First-principles data

TaIr in Pmma
functional: HSE06
remark: not checked against measurements; the lattice has imaginary phonons at 295 K in one or more functionals
ρ₀λ product along a (constant mean free path approximation): 12.6 ×10⁻¹⁶ Ω m²
ρ₀λ product along b (constant mean free path approximation): 6.57 ×10⁻¹⁶ Ω m²
product of bulk resistivity and electron mean free path for current along c, with constant mean free path: 10.2 ×10⁻¹⁶ Ω m²
direction-averaged ρ₀λ product (constant mean free path approximation): 9.08 ×10⁻¹⁶ Ω m²

ReCoB in Pnma
functional: RPBE
remark: not checked against measurements; the lattice has imaginary phonons at 295 K in one or more functionals
ρ₀λ product along a (constant mean free path approximation): 24.0 ×10⁻¹⁶ Ω m²
ρ₀λ product along b (constant mean free path approximation): 8.77 ×10⁻¹⁶ Ω m²
product of bulk resistivity and electron mean free path for current along c, with constant mean free path: 18.5 ×10⁻¹⁶ Ω m²
direction-averaged ρ₀λ product (constant mean free path approximation): 14.3 ×10⁻¹⁶ Ω m²